First-principles data

## Ag2Cu7Al3 intermetallic (space group Imm2), (010) face, 11.1 Å slab
HISS results
remark: doubtful: it includes the strain energy of another functional's geometry
surface energy σ: 1.6 J m-2

## BaO8S2V (space group R-3), W atom occupying a vanadium lattice site, sublattice concentration 1/4
r2SCAN results
length of lattice vector a: 4.939 Å
unit-cell parameter c: 22.13 Å
avg. dopant–NN distance (6 neighbors): 2.184 Å
ΔV_atom/V_atom: 0.545 %

## Ba7Cl2F12 (space group P-6), neutral Cl vacancy (15-fold site), cell size N_atoms = 42
BEEF-vdW results
net spin magnetic moment per cell: 1 Bohr magnetons
maximum local spin moment: 0.014 Bohr magnetons

## LaSn (space group Cmcm), (001) surface, 6.6 Å film
SevenNet-l3i5 (machine-learned potential) results
surface energy σ: 0.6 J m-2

## UNi4Zn intermetallic (space group F-43m), Mg atom occupying a Zn lattice site, sublattice concentration 1/4
LDA+SOC results
DOS within ~0.4 eV of EF: 1.301 states/eV per atom

## mercury indium sulfide (HgIn2S4) (space group Fd-3m), neutral S vacancy, 28-atom supercell, referenced to the pure elements
HSE06 results
E_form: 1.6 eV

## S7SeZr4 (space group Cm), freestanding sheet, number of layers: 3
rVV10 results
E_vac − E_CBM: 5.5 eV

## Al7As5Sb2 (space group Cm), neutral As vacancy (site 3 of 3), 28-atom supercell, referenced to the pure elements
HSE06 results
remark: doubtful: it includes the strain energy of another functional's geometry
E_form: 4.2 eV

## Al3NP2 (space group P3m1), neutral P on the Al site (site 1 of 6), cell size N_atoms = 48
HSE06 results
calculated widest gap in the density of states around EF: 0.229 eV
calculated E_gap (HOMO-LUMO): 0.000 eV

## At2Br5Cl (space group Cm)
rVV10 results
bulk modulus B: 18 GPa

## barium tin germanide (Ba4Sn11Ge) (space group Imm2)
PBEsol results
DOS within ~0.4 eV of EF: 0.466 states/eV per atom
modulus of rigidity (Hill average): 25.90 GPa
Young's modulus (Voigt–Reuss–Hill average): 64.33 GPa
maximum phonon frequency at Γ (simulation cell): 161.5 cm^-1
energy of mixing ΔE_mix (reference states: BaGe3 and BaSn3, both in space group I4/mmm): 5.232 meV/atom
Poisson's ratio (Voigt–Reuss–Hill average): 0.242

## NiTi2O5 (space group Cmcm), (001) surface, 4.9 Å film
HSE06 results
maximum local spin moment: 1.731 Bohr magnetons

## Fe5Al8 intermetallic (space group I-43m), Mo atom occupying an Al lattice site (12-fold site), sublattice concentration 1/16
LDA results
remark: doubtful: it includes the strain energy of another functional's geometry
energy of substitution: 1.6 eV

## Ag3Cu2 intermetallic (space group R-3m)
PBEsol results
cell volume per atom: 15 Å³ per atom

## calcium lanthanum telluride (CaLa2Te3) (space group P-3m1), (10-10) face, 15.5 Å slab
BLYP results
remark: doubtful: it includes the strain energy of another functional's geometry
surface energy σ: 0.7 J m-2

## Y4Au3Zn intermetallic (space group P4/mmm), neutral Zn vacancy, cell size N_atoms = 32
HSE06 results
DOS within ~0.4 eV of EF: 0.505 states/eV per atom

## ScNiGa4 intermetallic (space group P2_1/m), Cd atom occupying a Ga lattice site (2-fold site), sublattice concentration 1/16
optB88-vdW results
DOS within ~0.4 eV of EF: 0.335 states/eV per atom

## zirconium tantalum nitride (Zr4TaN4) (space group I4/m)
HSE06 results
calculated bandgap: 0.0 eV

## HfTaSe2Te2 (space group Cm), sheet, 2 layers
r2SCAN+D3(BJ) results
remark: doubtful
electron work function: 4.5 eV

## barium gold germanide (Ba2Au3Ge) (space group Pmm2), Pd atom occupying an Au lattice site (next to 3 Au), dopant: Pd, 16.7%
r2SCAN results
length of lattice vector a: 4.469 Å
unit-cell edge length b: 4.666 Å
unit-cell parameter c: 8.014 Å
avg. dopant–NN distance (3 neighbors): 2.761 Å
ΔV_atom/V_atom: -1.055 %

## Zr6AuAg (space group I4/mmm), (100) surface, 9.0 Å film
PBEsol results
surface energy σ: 1.8 J m-2

## IrB (space group Cmcm), (100) surface, 6.0 Å film
r2SCAN results
average nearest-neighbor distance: 2.064 Å
slab thickness d between the centres of the outermost atoms: 3.862 Å
smallest interatomic separation: 2.050 Å

## Zr2PtGe, (010) film, about 8 Å thick (on the ordered crystal's own axes), with Ag for the outermost Pt
PBEsol results
average nearest-neighbor distance: 2.656 Å
thickness d from the bottommost to the topmost atom: 6.195 Å
distance from a substituted site to the nearest host atom in the film: 2.830 Å

## hafnium iridium gallium germanide (Hf3Ir3GaGe2) (space group P-62m)
r2SCAN+D3(BJ)-ATM results
remark: doubtful: it includes the strain energy of another functional's geometry
formation energy from the elements: -0.9 eV per atom